r2SCAN+rVV10 predicts that the short-circuited TiN(111)/Pca2_1-ZrO2(001)/TiN(111) heterostructure with each electrode terminated by its Ti plane (8 cation planes thick, rock-salt TiN strained to fit the film, abrupt single-domain model, polarization counted from cubic fluorite, with 1/2 O removed and 1/2 F added for each outermost cation at its top interface, polarized away from the top interface) (remark: not checked against measurements) has a perpendicular strain ε⊥ at the centre of the film, measured from bulk with the same in-plane lattice of 0.1 % and an average out-of-plane polar cation–anion displacement in the bulk of 0.29 Å.
HSE gives an oxygen divacancy in monoclinic hafnium dioxide (on the O site with 4 Hf neighbours at a mean 2.20 Å and the O site with 3 Hf neighbours at a mean 2.08 Å, net spin 0 μB at charge +2 and 1 μB at charge +1, in a metastable form at charge +2) (remark: the pair isn't bound at some charges; such values missed their lab check) a PL FWHM (0 K, electron capture, initial charge +2) of 0.44 eV.
r²SCAN gives a Hf-for-Al substitution neighboring a Si-for-Al substitution in alpha-aluminium oxide (charge 0, C3 symmetry, atom: the defect's Si, with 3 O as neighbours) an on-site IFC along the stiffest principal axis (rest of the lattice fixed) of 30.3 eV/Å², an on-site IFC (intermediate axis, other atoms fixed) of 29.2 eV/Å² and a minimum principal value of the onsite force-constant tensor Φii (all other atoms clamped) of 29.2 eV/Å².
RPBE//rev-vdW-DF2 predicts that cyclo[C(CH2)CCCHCH(O)]* + * → cyclo[C(CH)CCCHCH(O)]* + H* over Ir(100) (remark: not checked against measurements) has a reaction energy with each species adsorbed separately of 0.41 eV.
RPBE gives H at the symmetric Σ9 (114)[1-10] tilt GB in Cu (fcc) (0.92 solute atoms per nm²) (remark: the same calculation in r2SCAN missed its lab check; a lower structure may exist) a ΔE_seg of the lowest-energy segregation site vs. the most stable bulk Cu site (negative = favourable) of -0.08 eV.
PBEsol on HSE06 geometries predicts that an O-for-N substitution neighboring an O-for-N substitution in h-boron nitride (P63/mmc, no. 194) (at the measured lattice, charge -1, spin 1/2, about C1 symmetry, nucleus: O with 2 B at 1.37 Å, part of the defect, 2.56 Å from the atom with the most spin) (remark: the sign means little, as η is near 1) has a CQ(¹⁷O) of -5.04 MHz.
PBEsol on HSE06 geometries predicts that a Ga-for-Si substitution neighboring a Li interstitial defect in α-quartz silicon dioxide (P3221, no. 154) (charge -1, spin 1/2, about C1 symmetry, nucleus: Ga with 4 O at 1.85 to 2.11 Å, part of the defect and with the most spin) (remark: this charge is never the stable one) has an e²qQ/h for ⁶⁹Ga of 27.7 MHz and an integrated spin magnetization in the atom's Voronoi volume of 0.407 electrons.
PBEsol on HSE06 geometries predicts that Pt on a lattice site neighboring Sn on a lattice site in elemental silicon (charge +1, spin 1/2, about Cs symmetry, nucleus: Si with 4 Si at 2.34 to 2.36 Å, 6.14 Å from the atom with the most spin, mean of 2 alike) has an integrated spin magnetization in the atom's Voronoi volume of 0.035 electrons.
GGA-PBEsol predicts that Ar_Pt at the 60° 1/2⟨110⟩ dislocation in platinum (Fm-3m, no. 225) (Burgers vector 1/2⟨110⟩, line along ⟨110⟩, glide plane (111), one defect per 8.3 Å of line) (remark: the same calculation in r2SCAN missed its lab check in other metals) has a defect–dislocation binding energy, positive for attraction of 1.31 eV.
DD-PBE0 on HSE06 geometries gives a N-for-O substitution neighboring a H interstitial defect in hexagonal lanthanum(III) oxide (P-3m1, no. 164) (charge +1, spin 1/2, on the O site with 6 La at a mean 2.73 Å, about C1 symmetry, nucleus: La with 6 O at 2.31 to 2.79 Å and 1 N at 2.80 Å, 2.8 Å from the atom with the most spin) (remark: this charge is never the stable one) an integrated spin magnetization in the atom's Voronoi volume of 0.007 electrons.
HISS predicts that a Si DB backed by three Si atoms near the Si(001)/HfSiO4 interface (0.6 Å into the Si from interface 1, the upper (001) face of Si against HfSiO4, total charge 0, reaction: among the atoms of Si• + HCl, a step that breaks Cl-H and forms Si-H) (remark: one path at one site in one model; a more direct path may be much lower; not checked against measurements) has a transition-state energy relative to the isolated neutral dangling bond and gas-phase HCl of 0.90 eV.
r²SCAN gives a Be-for-Ga substitution neighboring a Be-for-Ga substitution in gallium(III) nitride (in its lowest form at each charge) (remark: the pair may not be bound; not checked against measurements) a relaxation volume ΔV_rel of the -2 charge state, Fermi energy at the valence band edge of -13.2 Å³, a defect relaxation volume in charge state -2 at EF = E_CBM of -24.7 Å³, a dE_f/dε_∥ ((001) biaxial strain, tension positive, charge state -2, EF = E_VBM) of 309 meV/%, a dE_f/dε for uniaxial stress ∥ [100] (ε > 0 in tension, q = -2, EF = E_VBM, min. over orientations) of 101 meV/% and an upper limit over orientations of the formation energy vs. tensile strain slope, uniaxial stress along [100], charge -2, Fermi energy at the valence band edge of 106 meV/%.